DFT results

Calculations on KMoIn2F6 (Fm-3m) with DFT (PBE) yield a largest spin moment on one atom of 1.669 μB. With PBE+U, we obtain for NaLaCo2F8 (I422) a largest spin moment on one atom of 2.790 μB.